First-principles data

GeH(OH)⁻ formation through loss of neutral OH in DEA to gaseous GeH(OH)2 / B2GP-PLYP-D3(BJ)//ωB97X-D3(BJ) (remark: not checked against measurements) / thermochemical threshold energy at 0 K: 2.25 eV
gas-phase dissociative ionization e⁻ + Nb(NtBu)Br2 → NbBr2⁺ + NtBu + 2 e⁻ / ωB97M-V//ωB97X-D3(BJ) (remark: not checked against measurements) / thermochemical threshold energy at 0 K: 13.22 eV
the gas-phase ion-pair formation e⁻ + MoO2Br → MoO2⁺ + Br⁻ + e⁻ / ωB97M-V//ωB97X-D3(BJ) (remark: not checked against measurements) / thermochemical threshold energy at 0 K: 9.23 eV
gas-phase dissociative electron attachment e⁻ + Rh(acac)(C2H4) → Rh(C2H4)⁻ + acac, acac: acetylacetonato / B2GP-PLYP-D3(BJ)//ωB97X-D3(BJ) (remark: not checked against measurements) / thermochemical threshold energy at 0 K: 3.26 eV
the gas-phase dissociative electron attachment e⁻ + IrOBr2 → IrOBr + Br⁻ / CCSD(T)//ωB97X-D3(BJ) (remark: not checked against measurements; some of this molecule's thresholds have a large triples correction; spin-contaminated) / thermochemical threshold energy at 0 K: -0.84 eV
gas-phase dissociative electron attachment e⁻ + TeMe(NCO) → Te(NCO)⁻ + CH3 / ωB97M-V//ωB97X-D3(BJ) (remark: not checked against measurements) / thermochemical threshold energy at 0 K: -0.23 eV
gas-phase dissociative electron attachment e⁻ + AlH(NMe2)2 → Al(NMe2)2 + H⁻ / ωB97M-V//ωB97X-D3(BJ) (remark: not checked against measurements) / thermochemical threshold energy at 0 K: 3.05 eV
polar dissociation of an isolated SiH2(PH3) molecule to SiH(PH3)⁺ and H⁻ by electron impact / CCSD(T)//ωB97X-D3(BJ) (remark: not checked against measurements) / thermochemical threshold energy at 0 K: 9.35 eV
gas-phase electron-impact dissociative ionization e + PtCl(CO) → PtCl⁺ + CO + 2e / CCSD(T)//ωB97X-D3(BJ) (remark: not checked against measurements) / thermochemical threshold energy at 0 K: 12.13 eV
gas-phase dissociative ionization e⁻ + n-C5H12 → nPr + C2H5⁺ + 2 e⁻, parent molecule: pentane / B2GP-PLYP-D3(BJ)//ωB97X-D3(BJ) (remark: this method's mean absolute error is over its lab check's limit) / thermochemical threshold energy at 0 K: 11.69 eV
process e⁻ + AlH2(NH2) → AlH2 + NH2⁻ (dissociative attachment, gas phase) / PBE0-D3(BJ)//ωB97X-D3(BJ) (remark: not checked against measurements) / thermochemical threshold energy at 0 K: 3.91 eV
dissociative electron attachment to gas-phase CH2=NH giving H⁻ + HCNH, parent molecule: methanimine / ωB97M-V//ωB97X-D3(BJ) (remark: not checked against measurements) / thermochemical threshold energy at 0 K: 3.29 eV
gas-phase dissociative ionization e⁻ + GaMe(NHMe) → GaMe + NHMe⁺ (rearranged) + 2 e⁻ / ωB97M-V//ωB97X-D3(BJ) (remark: not checked against measurements) / thermochemical threshold energy at 0 K: 7.68 eV
the gas-phase dissociative ionization e⁻ + AlMe2I → AlMe2⁺ + I + 2 e⁻ / PBE0-D3(BJ)//ωB97X-D3(BJ) (remark: not checked against measurements) / thermochemical threshold energy at 0 K: 9.91 eV
Ru(CO)3⁻ formation through loss of neutral H2O in DEA to gaseous Ru(CO)3(OH2) / ωB97M-V//ωB97X-D3(BJ) (remark: not checked against measurements) / thermochemical threshold energy at 0 K: -0.67 eV
gas-phase dissociative electron attachment e⁻ + BCl2(SMe) → BCl(SMe) + Cl⁻ / PBE0-D3(BJ)//ωB97X-D3(BJ) (remark: not checked against measurements) / thermochemical threshold energy at 0 K: 1.46 eV